First-principles data

formula & space group & system & functional & remark & result \\
\hline
trigonal HfSeTe & P3m1, #156 & - & PET-MAD-S 1.6 (machine-learned potential) & doubtful: it includes the strain energy of another functional's geometry & formation energy -1.25 eV/atom \\
cubic lanthanum dodecaboride (LaB12) & Fm-3m, #225 & (001) slab, 11.4 Å thin film & r2SCAN & - & density of states within about 0.2 eV of the Fermi level 0.207 states/eV per atom \\